{"formula": "pyrargyrite (Ag3SbS3)", "xc": "r2SCAN", "shear modulus [GPa]": 7, "Young modulus [GPa]": 19}